First-principles data

[LDA on r2SCAN+rVV10 geometries] short-circuited metal-insulator-metal stack (metal: Pt(111), insulator: wurtzite AlN(0001)), 8 cation planes thick, fcc Pt strained to fit the film, abrupt single-domain model, with 1/3 N added for each outermost cation at its top interface, at the bottom electrode (remark: the same calculation in r2SCAN+rVV10 missed its lab check; an electrode reconstructed; includes any change in the interface's bonding): switching-induced shift of the electron injection barrier (P away from minus toward the electrode) = 0.01 eV
[HSE06] N on O's site with added H near the interface of amorphous SiO2 on amorphous InGaZnO4, 6.5 Å into the amorphous InGaZnO4 from interface 1 (remark: one site in one model; the passivant doesn't stay bonded at the defect): net spin moment of the cell at charge +5 = 1 μ_B, maximum on-site spin moment from Hirshfeld partitioning, on N, charge state +5 = 0.56 μ_B
[HSE06 on r2SCAN+rVV10 geometries] isolated slab with 2 metal-atom layers built from bulk antipolar Pbca Hf0.5Zr0.5O2 in the (100) orientation, indexed on a 10.0 × 5.2 × 5.1 Å cell, Hf and Zr in alternate planes, bare (remark: not checked against measurements; it may have no barrier to the lower form; only metastable): E_surf (mean of both faces) = 1.67 J m-2, ΔE vs. bulk monoclinic (P21/c) = 1440.6 meV per cation, magnitude of the vacuum potential step across the slab = 0.00 eV
[TASK on r2SCAN geometries] InGaZnO4 (R3m) with Te on 11.1% of the In sites (1.4×10²¹ cm⁻³), crystal with Ga and Zn in separate layers, periodic array of neutral dopants, at the undoped r2SCAN lattice, site symmetry m, no spin-orbit coupling (remark: not checked against measurements; another form is close in energy, and other methods may prefer it): dopant-induced shift of the lowest CBM sublevel = -2.145 eV, unfolding weight of the lowest-energy CBM sublevel = 16 %, doping-induced shift of the second-lowest level of the split conduction band edge = 0.193 eV, spectral weight (split conduction band edge, 2nd-lowest level) = 80 %
[a collision-limit estimate on CCSD(T)//PBE0-D3(BJ)] gas-phase reaction InCl2(NSi2H6) → InCl2 + NSi2H6, NSi2H6: disilylamido (remark: not checked against measurements): log₁₀ of the upper-bound high-pressure-limit rate coefficient in s⁻¹ at 300 °C = -9.6
[r2SCAN molecular dynamics] MoS2, Mo knock-on, 2H polytype, bonded to 6 S, 150-atom cell at 0 K, at r2SCAN+rVV10's lattice, kicked along [-1 0.73 0.27 -0.02], 55° from pointing at a bonded neighbour, on a line that passes 0.8 Å from the Mo atom 3.1 Å ahead, one trajectory after a recoil of 42.8 eV: number of surviving Mo vacancies = 1, number of surviving S vacancies = 0.00, final count of defect atoms (interstitials + shifted atoms + antisites) = 1, number of atoms that replaced another atom of the same element = 1, distance between the initial and final positions of the primary knock-on atom (PKA) = 3.2 Å
[HSE06] zinc-blende InP, sulfur at the phosphorus position adjacent to a phosphorus monovacancy, charge +1, spin 1/2, about C1 symmetry, nucleus: P with 4 In at 2.54 to 2.56 Å, 2.56 Å from the atom with the most spin (remark: this charge is never the stable one; the isotropic part lacks core polarization): eigenvalue of A(³¹P) closest to zero = 107 MHz, intermediate-magnitude principal value of the ³¹P hyperfine tensor = 110 MHz, ³¹P principal hyperfine coupling constant (largest in magnitude) = 179 MHz
[LAK with a full core hole on r2SCAN geometries] amorphous indium-zinc oxide (1:1 In:Zn), O atom (neighbours Zn at 1.97 Å (which has 4 O), Zn at 2.02 Å (4 O), In at 2.15 Å (5 O), In at 2.32 Å (5 O)), defect-free, quenched sample 5, 1 eV broadening, energy scale calibrated to ZnO's measured peak (remark: not checked against measurements; a learned potential made the glass): X-ray absorption cross-section σ at O K-edge peak 1 of 3 = 1.00 Mb, peak absorption cross section at the oxygen K edge (2nd peak out of 3) = 0.84 Mb, O K-edge absorption cross section at the 3rd of 3 peaks = 0.49 Mb
[r2SCAN with HSE06 band edges] InAl3As4 (space group P-43m), Ta on Al's site, an ordered alloy, in the growth that favours it most, with chemical potentials relative to the elements of -0.93 eV for Ta and -0.91 eV for Al (remark: not checked against measurements): energy of formation for net charge +2 with the electron chemical potential at the VBM = 1.12 eV, energy of formation for net charge +1 with the electron chemical potential at the VBM = 1.61 eV, energy of formation for net charge 0 with the electron chemical potential at the VBM = 2.67 eV, energy of formation for net charge -1 with the electron chemical potential at the VBM = 4.87 eV, defect formation enthalpy with the Fermi energy at midgap = 2.67 eV
[HSE06-D3(BJ)//r2SCAN+rVV10 with a CCSD(T) cluster correction] (110) surface of silicon with every outermost atom terminated by a single hydrogen atom, etch step H2O2(g) → H2O (near the surface, with no covalent bond to it) + O (on the site's own Si and its neighbour Si), with the surface's Si-Si (the named bond) parted (the first reaction of H2O2 near the Si-Si chain bond of (*Si)(*SiH)2SiH), 1.25 nm² cell (remark: not checked against measurements): adsorption energy E_ads before reaction (negative = exothermic) = -0.17 eV, E_rxn (product minus isolated reactants) = -4.96 eV
[PBEsol (partly with r2SCAN force constants) + T-matrix] wurtzite GaN (space group P6_3mc, No. 186), magnesium at the gallium position, charge -1 (remark: not checked against measurements; the defect's scattering is probably a little low; a charged defect's resonance can depend on the cell's size): lowest resonant phonon-scattering frequency, sharp or broad, from the scattering phase shifts = 7.3 THz
[HISS] rutile SnO2, palladium at the tin position, net spin 0 μB at charge 0 and 1 μB at charge -1 (remark: such values missed their lab check): vertical photoionization energy for electron emission from charge state -1 = 2.11 eV, vertical emission energy for recombination of a valence band hole with the defect in charge state -1 = 1.94 eV
[DD-r2SCAN] sphalerite-type CdTe, titanium at the cadmium position, in its lowest form at each charge (remark: not checked against measurements): P_min (q = +1, EF at VBM), lowest principal value of the elastic dipole tensor Pij (P > 0 for expansion) = -0.2 eV, elastic dipole tensor, middle principal component, q = +1, EF at VBM, positive if the defect expands the lattice = -0.2 eV, largest principal elastic dipole component, q = +1, Fermi level referenced to and set at the VBM (positive sign for lattice dilation) = 0.4 eV
[r2SCAN] amorphous 1:4:1 indium-gallium-zinc oxide, O atom (bonded to 3 Ga; 3.36 Å from the defect) at interstitial H (charge +1; as a hydroxyl; nearest metals Zn at 2.5 Å, Ga at 2.5 Å, Ga at 2.6 Å, Zn at 2.6 Å and Ga at 2.7 Å) (remark: such values missed their lab check; a learned potential made the glass): nuclear quadrupole coupling constant C_Q of ¹⁷O = 5.92 MHz, ηQ = 0.34
[HSE06] Zn7MgSe8 (space group F-43m, No. 216), molybdenum at the zinc position, an ordered alloy, on the 4b site with 4 Se neighbours at a mean 2.47 Å: PL band width W(300 K) for hole capture by the 0 state = 0.31 eV
[r2SCAN] amorphous gallium-zinc oxide (5:1 Ga:Zn), O atom (bonded to 3 Ga; to 3 Ga and 1 Zn without the defect; 3.18 Å from the defect) at interstitial H (charge -1; as a hydroxyl; nearest metals Ga at 2.4 Å, Ga at 2.5 Å, Ga at 2.6 Å, Ga at 3.1 Å and Ga at 3.2 Å) (remark: such values missed their lab check; a learned potential made the glass; metals trap two of the electrons; includes a lasting rearrangement of the glass): nuclear quadrupole coupling constant C_Q of ¹⁷O = 4.50 MHz, ηQ = 0.76
[r2SCAN on HSE06 geometries] m-HfO2, iridium at the hafnium position, charge -2, spin 1/2, about C1 symmetry, nucleus: O with 3 Hf at 2.04 to 2.13 Å, 3.03 Å from the atom with the most spin (remark: this charge is never the stable one; the sign means little, as η is near 1): ¹⁷O quadrupole coupling constant = 0.71 MHz
[r2SCAN on r2SCAN+rVV10 geometries] bare Ge(100) p(2×2) surface with tilted dimers, intact adsorbed AlMe3, coverage 0.78 per nm² (remark: at best metastable, as a reacted form is lower): vacuum-level shift upon adsorption (vs. the adsorbate-free surface) = -0.37 eV
[r2SCAN] H at an interstitial site in amorphous In-Nb oxide (In:Nb = 5:1 at. ratio), charge -1, as a hydroxyl whose O is bonded to Nb at 2.04 Å, In at 2.19 Å, with the next O 1.82 Å from H (remark: a learned potential made the glass; this method's wavenumbers just missed their lab check): O-H stretching frequency in the harmonic approximation = 3579 cm⁻¹, interatomic distance of the O–H bond = 0.971 Å, Bader charge of H = 0.61 e
[PBEsol] bixbyite In2O3, selenium at the oxygen position, charge +4, Se relaxed off the site, like an interstitial beside a vacancy: 3rd shortest Se–In distance, counting neighbors of Se and of its unrelaxed position = 3.51 Å, stretching constant k(Se–In) for the 3rd nearest In among atoms neighboring Se or its starting site = 0.8 eV/Å², d(Se–In) for the 4th closest In atom among the neighbours of Se and of its initial site = 3.81 Å, longitudinal spring constant between selenium and its 4th nearest indium atom among the neighbors of its relaxed and initial positions = 0.6 eV/Å²
[r2SCAN with semicore states] Ga2O3 in the amorphous state, Ga atom (bonded to 4 O at 1.82 to 1.93 Å), defect-free, quenched sample 6 (remark: such values missed their lab check; a learned potential made the glass): ⁷¹Ga quadrupolar coupling constant C_Q = -21.2 MHz
[optB88-vdW//rev-vdW-DF2] reaction Sc(Me-amd)Cp2* → Sc(Me-amd)(Cp)* + (Cp)* on Al/Sc-terminated Al3Sc(111) precovered with 6.9 H per nm², 2.03 nm² cell, Me-amd: N,N'-dimethylacetamidinate (remark: the same calculation in rev-vdW-DF2 missed its lab check on clean surfaces' barriers; the search may have missed a lower arrangement of the layer; the barrier may be far too high, as the top wasn't joined to the reactant; any barrier to entering the layer is left out; no saddle, as the path falls straight to the products): highest energy on the proposed pathway, relative to the vapour-phase reactant = -0.41 eV
[HISS] H interstitial near the Si3N4/GaN(1-100) interface, 0.8 Å into the amorphous Si3N4 from interface 2, bonded to 1 N at charge +1, bonded to 1 Ga + 1 Si at charge -1 (remark: one site in one model; the same calculation in HSE06 missed its lab check): thermodynamic charge-state transition energy (+1/-1) from the valence band top of GaN = 3.86 eV
[r2SCAN] In2O3 (Ia-3) with Cl on 1.04% of the O sites (4.8×10²⁰ cm⁻³), periodic array of neutral dopants, at the undoped r2SCAN lattice, no spin-orbit coupling (remark: not checked against measurements): EF − EC (rigid-band approximation, undoped host at the same electron concentration) = 0.845 eV, Fermi-level density of states N(EF) for the same number of electrons in rigid host bands = 1.1e+21 per eV per cm³